| Crystal | Case | Functional | Remark | Result |
|---|---|---|---|---|
| HCOOH* → CHOH* + O* on Mo(110) precovered with 3.6 PF3/nm² | 1.12 nm² of surface per periodic cell | harmonic transition-state theory on optB88-vdW//rev-vdW-DF2 | the same calculation in rev-vdW-DF2 missed its lab check on clean surfaces' barriers | log10(k_f/s⁻¹) at 200 °C 9.9; log10(k_f/s⁻¹) at 300 °C 10.5; log10(k_f/s⁻¹) at 400 °C 10.9; log10(k_rev/s⁻¹) at 300 °C, per site at unit coverages -1.2 |
| reaction Ru(hfac)2(CO)2* → Ru(hfac)2(CO)* + CO* on Ru(0001) precovered with 3.8 NH per nm² | 1.59 nm² cell, hfac: hexafluoroacetylacetonate | harmonic transition-state theory on rev-vdW-DF2 | this method missed its lab check on clean surfaces' barriers; may be too fast, as any rise to the separated fragments isn't counted | log10(k_f/s⁻¹) at 200 °C 12.0; log10(k_f/s⁻¹) at 300 °C 12.2; log10(k_f/s⁻¹) at 400 °C 12.3 |
| N2H4* → 2 NH2* on Cp-precovered Rh(111) (1.9 Cp/nm²) | 1.57 nm² of surface per periodic cell | harmonic transition-state theory on RPBE//rev-vdW-DF2 | - | log10(k_f/s⁻¹) at 200 °C 6.4; log10(k_f/s⁻¹) at 300 °C 7.4; log10(k_f/s⁻¹) at 400 °C 8.2; log10(k_rev/s⁻¹) at 300 °C, per site at unit coverages -1.8 |
| the reaction H2O2* → OOH* + H* on Ir(111) precovered with 7.8 Cl per nm² | 1.03 nm² cell | harmonic transition-state theory on r²SCAN+rVV10//rev-vdW-DF2 | the same calculation in rev-vdW-DF2 missed its lab check on clean surfaces' barriers; the layer rearranges into a higher form than its reference, and a lower one may exist; the search may have missed a lower arrangement of the layer; may be too fast, as any rise to the separated fragments isn't counted; a reactant or product has no intact minimum | log10(k_f/s⁻¹) at 200 °C 2.8; log10(k_f/s⁻¹) at 300 °C 4.6; log10(k_f/s⁻¹) at 400 °C 5.9; decadic logarithm of the reactive sticking coefficient at 300 °C in the absence of blocking by the layer -5.9 |